Task: estimate the r2SCAN+rVV10 result for a top Zr atom (originally bonded to already come out onto the surface, 6.4 Å from its site, and has 6 F) carrying 1 NMe2 (the surface has 1 F fewer) on fluorinated (-111)-oriented slab of monoclinic ZrO2 with 18.0 × 10¹⁴ fluorine atoms per cm² (restructured surface, 1.33 nm² supercell) (remark: includes a rearrangement of the surface; the surface has many rebuilt forms, and lower ones may exist; the surface is metastable, as it has a lower form).
Answer: atoms-in-molecules (AIM) Bader charge of Zr 2.67 e, total ligand charge from Bader analysis -0.40 e, displacement of the Zr atom away from the surface -0.50 angstrom, minimum bond length of the Zr atom to the surface 2.12 angstrom and number of unbroken bonds between the Zr atom and the surface 4

Q: What does r2SCAN+rVV10 give for a top Zr atom (originally bonded to 6 F) carrying 1 NH3 on ZrF4(100) in the β phase (in-plane supercell area: 1.54 nm2)?
A: The atoms-in-molecules (AIM) Bader charge of Zr is 2.87 e, the total ligand charge from Bader analysis is 0.14 e, the displacement of the Zr atom away from the surface is 0.04 angstrom, the minimum bond length of the Zr atom to the surface is 2.07 angstrom and the number of unbroken bonds between the Zr atom and the surface is 5.

Q: What does r2SCAN+rVV10 give for a top Zr atom (originally bonded to 6 F) on non-crystalline ZrF4 (in-plane supercell area: 1.39 nm2) (remark: one site of one small amorphous model)?
A: The atoms-in-molecules (AIM) Bader charge of Zr is 2.89 e and the minimum bond length of the Zr atom to the surface is 2.02 angstrom.